Computed values

1. *CH3N → *CH3 + *N over Ru(10-11): RPBE//rev-vdW-DF2 activation barrier relative to the adsorbed reactant 1.80 eV
2. bare AlAs(110), reaction Sn (adatom) + Al (top layer) → Sn (top layer) + Al (adatom) (an adatom's exchange into the top layer), 1.36 nm² cell: rev-vdW-DF2//r2SCAN+rVV10 (remark: not checked against measurements) reaction energy (negative = exothermic) 0.55 eV
3. gaseous H3PO4, name: phosphoric acid: binary-encounter-Bethe (BEB) theory on Hartree-Fock orbitals with an ωB97M-V threshold (remark: not checked against measurements) peak total electron-impact ionisation cross-section 8.72 Å², incident electron energy at maximum ionization cross section 98 eV
4. Ce-doped antipolar orthorhombic Pbca HfO2 with 6.25% of the cation sites occupied by Ce, clamped to the polar phase's (111) plane at -3% biaxial strain, in its own lowest orientation, one quasi-random Hf30Ce2O64 cell: r2SCAN (remark: not checked against measurements) energy difference from the polar Pca2_1 film, E − E_film(Pca2_1) -13.5 meV per formula unit
5. transition state of the gas-phase reaction Mo(MeCp)(CO)2(NO) + SiH(NH2)3 → MoH(CO)2(NO) + Si(NH2)3(cyclo[C(CH3)CHCHCHCH]), singlet path; second reactant: a molecular model of a hydride on nitride; surface modeled: silicon nitride: ωB97X-D3(BJ) (remark: another of the model's groups binds in the highest saddle, which may lie too low) distance between the Mo and C atoms of the bond being broken 2.47 Å, order of the breaking molybdenum-carbon bond from Mayer analysis 0.54, distance between the Si and H atoms of the bond being broken 1.62 Å, order of the breaking silicon-hydrogen bond from Mayer analysis 0.59, d(Mo–H) of the forming bond 1.92 Å, Mayer bond order of the developing molybdenum–hydrogen bond 0.36
6. interstitial Ru solute atom in amorphous Si:H with c_H = 10 at.%, charge +2, Fermi level at mid-gap, mean over cells' lowest sites: PBEsol on r2SCAN geometries (remark: not checked against measurements; a learned potential made the glass; charge or spin leaves the guest in some cells; the glass settled further in some cells) solution energy referenced to bulk Ru 0.34 eV, E_sol (ref. free Ru atom) -7.43 eV
7. unsupported (111) nanosheet comprising 5 cationic layers of orthorhombic Pca21-Hf0.5Zr0.5O2, polar axis c, Hf and Zr in alternate planes, at +3% biaxial strain, with 1 × (OH⁻ added on the positive face and H⁺ added on the negative face) per 48 Å² cell: one-shot HSE06 on r2SCAN+rVV10 orbitals and geometries (remark: not checked against measurements; includes the effect of the field from its faces' net charge) excess energy per surface area (mean of both faces, relative to the equally strained crystal and free H2O at 0 K) 1.088 J/m², energy relative to the bulk monoclinic (P21/c) phase without strain and free H2O at 0 K 450.9 meV per cation, E_ads per charge pair put on the faces of the bare film by taking up H2O (negative if favourable) -1.423 eV
8. bixbyite indium sesquioxide, point defect Zn_In, charge 0, spin 1/2, on the In site with 6 O at a mean 2.19 Å, about C2 symmetry, nucleus: Zn with 6 O at 2.10 to 2.20 Å, part of the defect, 2.1 Å from the atom with the most spin: HSE06 (remark: a lower, rearranged state exists; the isotropic part lacks core polarization) smallest-magnitude principal value of the ⁶⁷Zn hyperfine tensor -40.5 MHz, middle ⁶⁷Zn A-tensor principal value (ordered by magnitude) -43.5 MHz, largest-magnitude principal value of the ⁶⁷Zn hyperfine tensor -50.3 MHz
9. 2H-MoS2 (P63/mmc), interstitial Ni: r2SCAN+rVV10 Q_Bader(Ni), q = +1 0.50 e, Q_Bader(Ni), q = 0 0.42 e
10. hydroxylated monoclinic HfO2(-111) surface (2.3 terminal OH/nm², 2.3 bridging OH/nm²), surface Hf atom (bonded to 6 O, and to C of the adsorbate; 1.9 Å below the adsorbate-free surface's top heavy atom) beside intact adsorbed CO, coverage 0.76 per nm²: r2SCAN ΔSCF on r2SCAN+rVV10 geometries (remark: its lab check passed, but had no case like this; its calibration, in a metal, may not carry over; less sure for a transition metal in a compound) binding energy E_b of the hafnium 4f7/2 level with respect to the vacuum level of the surface without adsorbates (calibrated to one measured line) 21.18 eV
11. gaseous CH2CHO⁺, rearranged, cation of: vinoxy radical: ωB97M-V//ωB97X-D3(BJ) ground-state spin multiplicity (2S + 1) 1
12. amorphous Ga2O3, O atom (bonded to 3 Ga; 2.95 Å from the defect) at an O vacancy holding two H (charge 0; as two H on metals; the missing O was bonded to 3 Ga; nearest metals Ga at 1.7 Å, Ga at 1.9 Å, Ga at 2.1 Å, Ga at 2.9 Å and Ga at 3.2 Å): HSE06 on r2SCAN geometries (remark: such values missed their lab check; a learned potential made the glass) ¹⁷O quadrupole coupling constant (C_Q) 5.18 MHz
13. N on O's site in amorphous In-Ga-Zn oxide (In:Ga:Zn = 4:2:3), at an O site originally bonded to In at 2.07 Å, In at 2.10 Å, In at 2.17 Å, Fermi level at the conduction band minimum, against ½N2 and ½O2: HISS (remark: a learned potential made the glass; not checked against measurements, and a related check on crystals missed; one site in one model) formation energy of the defect in the +1 charge state 5.79 eV, formation energy of the defect in the -1 charge state 4.24 eV
14. bare Ru(0001) vs. hydroxylated m-ZrO2(-111), σ(μ-OH) = 4.5 nm⁻², initial uptake of tricarbonyl(trimethylenemethane)ruthenium after the inhibitor butanal (100 Pa; a full layer wherever it stays), precursor at 10 Pa: transition-state theory on r2SCAN+rVV10 (no better than guessing on published processes) (remark: this method missed its lab check on sticking probabilities; first steps on ideal surfaces, not a film's selectivity; the limits are for a further step that takes 1 s or no time; this approach missed its lab check on selectivity; uptake on Ru(0001) may be too high; uptake on ZrO2 is rough) minimum log10 ratio of the uptake rate on Ru(0001) to that on ZrO2 at 150 °C 6.2, minimum log10 ratio of the uptake rate on Ru(0001) to that on ZrO2 at 250 °C -4.3, minimum log10 ratio of the uptake rate on Ru(0001) to that on ZrO2 at 350 °C -3.6, log10(uptake rate on Ru(0001) / uptake rate on ZrO2) at 150 °C, upper limit 12.0, log10(uptake rate on Ru(0001) / uptake rate on ZrO2) at 250 °C, upper limit 2.4, log10(uptake rate on Ru(0001) / uptake rate on ZrO2) at 350 °C, upper limit 2.0
15. gas-phase ion-pair formation e⁻ + BCl3(NCMe) → BCl3⁻ + MeCN⁺ + e⁻, NCMe: acetonitrile: CCSD(T)//ωB97X-D3(BJ) (remark: not checked against measurements) thermochemical threshold at 0 K 11.95 eV
16. gaseous RuOBr, name: bromooxoruthenium: PBE0-D3(BJ)//ωB97X-D3(BJ) (remark: a ground state's spin is unsure) relative electronic energy of the doublet state (quartet = 0) 0.16 eV